First-principles data

AgAuBaO4Sr [P-1, #2] was studied in SevenNet-l3i5 (machine-learned potential), where its heat of formation equals -1.44 eV atom⁻¹.
Within vdW-DF-cx, C8PbSi7 [R3m, #160] (remark: doubtful: it includes the strain energy of another functional's geometry) is found to have a heat of formation of 0.09 eV atom⁻¹.
Ag2In3 [P-3m1] was studied in rev-vdW-DF2, where its heat of formation equals 0.03 eV atom⁻¹.
Within r2SCAN+D3(BJ)+SOC, Mg3S8Zn5 [P3m1, #156] (remark: doubtful: it includes the strain energy of another functional's geometry) is found to have a heat of formation of -1.27 eV atom⁻¹.
Within HSE, ScRhCuAl [F-43m] is found to have a heat of formation of -0.80 eV atom⁻¹.
BaSr2Ca2O5 [C2/m] was studied in r2SCAN+D3(BJ) (remark: doubtful: it includes the strain energy of another functional's geometry), where its heat of formation equals -3.04 eV atom⁻¹.
Within vdW-DF-C09, Mg5Se2Te4Zn [P3m1, #156] is found to have a heat of formation of -0.87 eV atom⁻¹.
Within MACE-MPA-0+D3(BJ) (machine-learned potential), KO4Sr2Tl3 [Cm, #8] is found to have a heat of formation of -1.76 eV atom⁻¹.
PtRhW [P4/nmm, #129] was studied in PET-OMat-S (machine-learned potential), where its heat of formation equals -0.10 eV atom⁻¹.
Within DFT-LDA, La3FeBi [R3m] is found to have a heat of formation of -0.53 eV atom⁻¹.
C3Pb3Si2 [Fmm2, #42] was studied in DFT-LDA (remark: doubtful: it includes the strain energy of another functional's geometry), where its heat of formation equals 0.82 eV atom⁻¹.
BiScSeTe2 [R-3m, #166] was studied in rVV10, where its heat of formation equals -0.77 eV atom⁻¹.
Within r2SCAN+SOC, CsRbAl2S4 [C2] is found to have a heat of formation of -1.56 eV atom⁻¹.
Within DFT-LDA, Ge2S5TeZr [Cm, #8] is found to have a heat of formation of -0.62 eV atom⁻¹.
Within r²SCAN, AgAlMoTi [Pmmm, #47] is found to have a heat of formation of -0.14 eV atom⁻¹.
Ca2FeO3 [P-3m1, #164] was studied in r2SCAN+rVV10, where its heat of formation equals -2.58 eV atom⁻¹.